- orthorhombic SrIrPd in Imma, #74: PBEsol density of states N(E) averaged over approximately E$_F$ ± 0.2 eV 0.573 states/eV per atom, isotropic shear modulus μ (Hill approximation) 56.38 GPa, Young's modulus E in the Hill approximation 147.6 GPa, Poisson's ratio (Voigt–Reuss–Hill average) 0.309, longitudinal sound speed in the polycrystalline material 4.258 km s⁻¹, aggregate shear-wave velocity V$_S$ 2.239 km s⁻¹
- orthorhombic Ag$_5$Si in Amm2, #38: rMS-RPBEl density of states N(E) averaged over approximately E$_F$ ± 0.2 eV 0.308 states/eV per atom